DFT results

crystal	symmetry	functional	volume per atom [Å³ per atom]
Ge3Si3N8	Cc	DFT (PBE)	12